Simulation summary

Compound, Symmetry, Case, Functional, Remark, Result
trigonal LiCrPBr, No. 156, "substitutional S impurity at the Br site, 1 in every 9 substituted", GGA-PBEsol, -, unit-cell edge length a 3.522 Å; unit-cell parameter c 6.349 Å; mean dopant-site bond length (CN = 6) 2.551 Å; lattice volume change on a per-atom basis -1.794 %
rhombohedral Al2NP(11-20) slab, No. 160, 5.2 Å thin film, GGA-PBEsol, -, average nearest-neighbor distance ⟨dNN⟩ 1.970 Å; film thickness t from the outermost nuclear positions 4.314 Å; minimum interatomic distance 1.810 Å
orthorhombic B5N2P3(0 1 0) slab, No. 44, 22.2 Å thin film, GGA-PBE, -, average nearest-neighbor distance ⟨dNN⟩ 1.709 Å; film thickness t from the outermost nuclear positions 21.05 Å; minimum interatomic distance 1.512 Å
hexagonal In2GaAlO6, No. 187, "substitutional Sn impurity at the In site, 1 in every 6 substituted", GGA-PBE, doubtful: it includes the strain energy of another functional's geometry, substitution energy 1.1 eV